Simulation summary

formula, space group, theory, mean Fermi velocity [10⁵ m/s]
SnGaPbH, "P3m1, no. 156", GGA-PBEsol, 5.869